Compound & Symmetry & System & Theory & Result \\
\hline
AgAl3Ga2Mg3 & P-62m & - & SevenNet-0 (machine-learned potential) & lowest zone-center optical phonon frequency (negative if imaginary) 65.56 cm⁻¹ \\
CaCo2Ge2 & I4/mmm & cell parameters taken from BaCo2Ge2 & r2SCAN & lowest zone-center optical phonon frequency (negative if imaginary) 78.23 cm⁻¹ \\
PSbSe & Immm & - & PBEsol & lowest zone-center optical phonon frequency (negative if imaginary) -56.14 cm⁻¹ \\
Ag2BiBr3Cl3Na & P1 & - & r2SCAN & lowest zone-center optical phonon frequency (negative if imaginary) 26.69 cm⁻¹; average electronic part of the relative permittivity 3.951; n_avg (long-wavelength limit, mean over directions) 1.988 \\
Ga3O6Sc & R-3 & - & PBEsol & lowest zone-center optical phonon frequency (negative if imaginary) 77.87 cm⁻¹; average electronic part of the relative permittivity 4.660; n_avg (long-wavelength limit, mean over directions) 2.159; birefringence n∥ − n⊥ relative to the optic axis -0.033 \\
Ge3N8Si3 & R-3m & - & r2SCAN & lowest zone-center optical phonon frequency (negative if imaginary) 152.2 cm⁻¹; Tr(κL)/3 at 300 K 49.48 W/(m K); lattice contribution to the thermal conductivity normal to the c axis at 300 K 48.73 W/(m K); lattice contribution to the c-axis thermal conductivity at 300 K 50.98 W/(m K); orientation-averaged phonon thermal conductivity at 300 K for isotopically pure material 52.43 W/(m K) \\
GeSi3Sn4 & R3m & sheared by +2.25% between the [1-100] and [0001] axes & r2SCAN & lowest zone-center optical phonon frequency (negative if imaginary) 30.49 cm⁻¹ \\
wurtsalt N2ZnZr & - & 5 GPa & PBEsol & lowest zone-center optical phonon frequency (negative if imaginary) 104.9 cm⁻¹ \\
HfTa2W3 & Cmmm & - & MACE-MPA-0 (machine-learned potential) & lowest zone-center optical phonon frequency (negative if imaginary) 50.44 cm⁻¹ \\
LiNa2S4Ta & P-42m & ε_[100] = +1%, uniaxial & r2SCAN & lowest zone-center optical phonon frequency (negative if imaginary) 44.63 cm⁻¹ \\
NiSiTi & P-62m & - & MACE-MPA-0 (machine-learned potential) & lowest zone-center optical phonon frequency (negative if imaginary) 131.0 cm⁻¹ \\
AlN & P6_3/mmc & - & HSE06 & lowest zone-center optical phonon frequency (negative if imaginary) 203.7 cm⁻¹ \\
Ti5Ir & Cmmm & - & HSE06 & lowest zone-center optical phonon frequency (negative if imaginary) -277.6 cm⁻¹ \\
Cu5Ge & Cmmm & - & SevenNet-0 (machine-learned potential) & lowest zone-center optical phonon frequency (negative if imaginary) 93.80 cm⁻¹ \\
F & Fmmm & - & LDA & lowest zone-center optical phonon frequency (negative if imaginary) -48.99 cm⁻¹ \\
HgSeTe4Zn4 & Cm & (001) in-plane biaxial strain of +0.75% & PET-OMAD-S (machine-learned potential) & lowest zone-center optical phonon frequency (negative if imaginary) 24.91 cm⁻¹ \\
BeS2SeZn2 & I-4m2 & - & PET-OMAD-S+D3(BJ) (machine-learned potential) & lowest zone-center optical phonon frequency (negative if imaginary) 68.49 cm⁻¹ \\
Rb2NaP & P63/mmc & +1.5% biaxial strain in the (0001) plane & LDA & lowest zone-center optical phonon frequency (negative if imaginary) 53.93 cm⁻¹ \\
AlN6W5 & P3m1 & - & PET-OMat-S (machine-learned potential) & lowest zone-center optical phonon frequency (negative if imaginary) 37.28 cm⁻¹ \\
AsMoP & C2/m & - & r2SCAN & lowest zone-center optical phonon frequency (negative if imaginary) 147.8 cm⁻¹ \\
Al3As2CuSe2 & P-4m2 & - & PET-OMat-S (machine-learned potential) & lowest zone-center optical phonon frequency (negative if imaginary) 60.79 cm⁻¹; Tr(κL)/3 at 300 K 8.586 W/(m K); lattice contribution to the thermal conductivity normal to the c axis at 300 K 10.30 W/(m K); lattice contribution to the c-axis thermal conductivity at 300 K 5.164 W/(m K); orientation-averaged phonon thermal conductivity at 300 K for isotopically pure material 8.701 W/(m K) \\
L21 AlMnRh2 & - & - & r2SCAN & lowest zone-center optical phonon frequency (negative if imaginary) 198.4 cm⁻¹ \\
KGaO2 & P63/mmc & - & r2SCAN & lowest zone-center optical phonon frequency (negative if imaginary) 68.88 cm⁻¹; average electronic part of the relative permittivity 3.484; n_avg (long-wavelength limit, mean over directions) 1.867; birefringence n∥ − n⊥ relative to the optic axis -0.098 \\
AgCuAl2Se4 & I-4 & at 4 GPa & r2SCAN & lowest zone-center optical phonon frequency (negative if imaginary) 34.75 cm⁻¹ \\